Calculated properties

## orthorhombic MgHfPt2SbAs (space group #43)
r²SCAN results
average bond length from As to its 10 closest atoms: 2.936 Å